compound; case; theory; remark; result
4H-SiC; C(Si)–Mg(Si) center, Si_h–Si_k site pair, M(q = +1) = 3 μ_B, M(q = 0) = 2 μ_B; HSE06; the spin is unsure; "(0/+1) charge transition level above the VBM 0.32 eV; (0/+1) charge transition level below the CBM 2.82 eV"
GaN; Mn(Ga)–P(N) center, lowest-energy structure taken separately for each charge; HSE06; not checked against measurements; "(0/+1) charge transition level above the VBM 1.10 eV; pressure coefficient of the (+1/0) charge transition level with respect to the valence band edge 10 meV/GPa; pressure coefficient of E_C − ε(+1/0) 28 meV/GPa"